Simulation summary

single Al atom on S-deficient freestanding monolayer 1H-WS2, two neighbouring S atoms removed from the top surface, saddle-point geometry for through-sheet diffusion; r2SCAN+rVV10; z coordinate relative to the sheet's mid-plane: -0.05 Å; atoms-in-molecules (AIM) charge on Al: 1.89 e; Hirshfeld magnetic moment of Al: 0.03 μ_B; net spin magnetization: 1 μ_B; minimum Al–S separation: 2.24 Å; minimum Al–W separation: 2.40 Å